Crystal, Space group, Case, Functional, Remark, Result
L12 AuNi₃, -, -, r2SCAN, -, compression modulus 199 GPa
ordered In₀.₇₅Ga₀.₂₅Te₀.₃₇₅Se₀.₆₂₅, "Pm, No. 6", +1% (001) biaxial strain, HSE06@PBE, -, computed band gap 0.4 eV
rock-salt ZrN, Fm-3m, "+3% biaxial strain in the (001) plane, other dimensions held", PET-MAD-S 1.6 (machine-learned potential), without LO-TO splitting, highest-frequency Γ mode without LO–TO splitting 470 cm^-1
AlAgPtRu₂, "I4mm, No. 107", -, MS2, -, average volume per atom 14 A^3/atom
SnZrO₄, "P-3m1, No. 164", -0.75% (0001) biaxial strain, HSE06@PBE, -, computed smallest valence-to-conduction band gap at the same k-point 3.889 eV
Al₂GaMn₂Ge, "P4mm, No. 99", +1.6% (001) biaxial strain, PBEsol, -, net magnetic moment μ 0.6 μB per atom
TaTi₂HfN₄, "P3m1, No. 156", -, PBEsol, -, DOS within ~0.4 eV of EF 0.376 states/eV per atom
Cd2MnSeTe2, Imm2, "-3% biaxial strain in the (001) plane, other dimensions held", LDA, -, net magnetic moment μ 0.8 μB per atom